Calculated properties

We ran MACE-MPA-0 (machine-learned potential) on Ba₂Zn₄BiP₃ [C222, #21] (remark: doubtful: it relaxed to a cell whose proportions differ from the given one's by over 8%) and found that its Hill-averaged shear modulus G_H is 18.20 GPa, its Young's modulus E in the Hill approximation is 49.73 GPa, its largest normal-mode wavenumber at the simulation cell's Brillouin-zone center is 239.0 cm⁻¹, its energy relative to the composition-weighted average of BaZn₂Bi₂ and BaZn₂P₂ in their I4/mmm forms is 23.87 meV per atom, its Voigt-Reuss-Hill Poisson ratio ν_VRH is 0.366 and its polycrystalline longitudinal sound velocity is 3.743 km/s.

We ran MACE-MPA-0 (machine-learned potential) on BaMgAu₂ [R3̄m, #166] and found that its Hill-averaged shear modulus G_H is 18.82 GPa, its Young's modulus E in the Hill approximation is 48.37 GPa, its c11 is 70.82 GPa, its c12 is 30.51 GPa, its c13 is 21.91 GPa and its c33 is 53.03 GPa.